First-principles data

Compound; Space group; Functional; Remark; Result
Cs2SnCl4Br2; I4/mmm; PBEsol; doubtful; hole conductivity effective mass (directional harmonic mean) 1.315 m0
orthorhombic BaCaCdO3; Cmcm; PBEsol; doubtful; hole conductivity effective mass (directional harmonic mean) 2.196 m0
monoclinic MgZnCd2S3Se; Cm; BEEF-vdW; -; "hole conductivity effective mass (directional harmonic mean) 0.368 m0; E_mix (ref. MgCd3S3Se and MgZn3S3Se, both Cm) -0.766 meV/atom"
monoclinic Ga6SbAs5; Cm; r2SCAN; -; "hole conductivity effective mass (directional harmonic mean) 0.116 m0; largest normal-mode wavenumber at the simulation cell's Brillouin-zone center 271.2 cm-1; E_mix (ref. GaSb and GaAs, both R-3m) 11.44 meV/atom"
ZnAs2Te; R3m; rev-vdW-DF2; -; hole conductivity effective mass (directional harmonic mean) 0.228 m0
rhombohedral InAl4P2As3; R3m; PBEsol; -; "hole conductivity effective mass (directional harmonic mean) 0.256 m0; Voigt–Reuss–Hill shear modulus 38.42 GPa; Hill Young's modulus E_H 98.16 GPa; C11 131.7 GPa; C12 47.45 GPa"
monoclinic In3GaTeSeS2; Cm; HSE06+D3(BJ); -; "hole conductivity effective mass (directional harmonic mean) 0.273 m0; Voigt–Reuss–Hill shear modulus 18.04 GPa; Hill Young's modulus E_H 45.62 GPa; largest normal-mode wavenumber at the simulation cell's Brillouin-zone center 321.5 cm-1; E_mix (ref. Ga4TeSeS2 and In4TeSeS2, both Cm) -0.482 meV/atom; Poisson's ratio (Voigt–Reuss–Hill average) 0.264"
rhombohedral CaHg2Zn2S5; R3m; r2SCAN; -; hole conductivity effective mass (directional harmonic mean) 0.406 m0
orthorhombic Pb2HfTiO6; Imm2; optB86b-vdW; -; hole conductivity effective mass (directional harmonic mean) 1.190 m0
monoclinic GaAlNAs; Cc; r2SCAN; doubtful; hole conductivity effective mass (directional harmonic mean) 1.174 m0
ZrRuTe; F-43m; PBEsol; -; "hole conductivity effective mass (directional harmonic mean) 0.727 m0; Voigt–Reuss–Hill shear modulus 67.19 GPa; Hill Young's modulus E_H 176.3 GPa; C11 251.2 GPa; C12 109.3 GPa"
Ra3SrCa2Se3Te3; Cm; N12; -; hole conductivity effective mass (directional harmonic mean) 0.434 m0
RaPbSeO6; P312; mTASK; doubtful; hole conductivity effective mass (directional harmonic mean) 4.370 m0
monoclinic Cs2Mg2Au2Se3S; Cm; PBEsol; doubtful; hole conductivity effective mass (directional harmonic mean) 0.462 m0
orthorhombic Sr2MgSbAs; Cmc2_1; r2SCAN; -; "hole conductivity effective mass (directional harmonic mean) 0.459 m0; largest normal-mode wavenumber at the simulation cell's Brillouin-zone center 257.4 cm-1; E_mix (ref. Sr2MgSb2 and Sr2MgAs2, both Cmc21) -2.048 meV/atom"
AgZn2GaS4; I-42m; PBEsol; -; "hole conductivity effective mass (directional harmonic mean) 0.448 m0; Voigt–Reuss–Hill shear modulus 28.40 GPa; Hill Young's modulus E_H 75.79 GPa; C11 100.5 GPa; C12 65.09 GPa; C13 64.45 GPa"
monoclinic Ag2ZnSiS2TeSe; Cm; r2SCAN; -; "hole conductivity effective mass (directional harmonic mean) 0.586 m0; largest normal-mode wavenumber at the simulation cell's Brillouin-zone center 451.8 cm-1; E_mix (ref. Ag2ZnSiS2Se2 and Ag2ZnSiS2Te2, both Fmm2) -2.653 meV/atom"
trigonal Cs2PbF6; P-3m1; PBEsol; doubtful; hole conductivity effective mass (directional harmonic mean) 8.214 m0
orthorhombic K2AuAs; Cmcm; r2SCAN+rVV10; doubtful; hole conductivity effective mass (directional harmonic mean) 1.569 m0
tetragonal Ca3BeN2O; P4/mmm; PBEsol; -; "hole conductivity effective mass (directional harmonic mean) 0.699 m0; Voigt–Reuss–Hill shear modulus 50.05 GPa; Hill Young's modulus E_H 128.4 GPa; C11 190.3 GPa; C12 45.14 GPa"
rhombohedral InScZnO4; R3m; PBEsol; -; "hole conductivity effective mass (directional harmonic mean) 1.907 m0; Voigt–Reuss–Hill shear modulus 53.30 GPa; Hill Young's modulus E_H 143.7 GPa; C11 250.1 GPa; C12 157.4 GPa"
monoclinic LiScSTe; Cc; PBEsol; doubtful; hole conductivity effective mass (directional harmonic mean) 2.648 m0
orthorhombic CsAuZnTe2; Cmme; BEEF-vdW; -; hole conductivity effective mass (directional harmonic mean) 0.626 m0
Sc2AlN3; C2/m; r2SCAN+D3(BJ)-ATM; -; hole conductivity effective mass (directional harmonic mean) 0.428 m0